crystal & space group & functional & U 6d PDOS at E$_{F}$ (states/eV/U atom) & U 5f PDOS at E$_{F}$ (states/eV/U atom) & Rh 4d PDOS at E$_{F}$ (states/eV/Rh atom) & Sb 5s PDOS at E$_{F}$ (states/eV/Sb atom) & Sb 5p PDOS at E$_{F}$ (states/eV/Sb atom) \\
\hline
U3Rh3Sb4 & I-43d & r2SCAN & 0.56 & 1.64 & 0.50 & 0.022 & 0.40 \\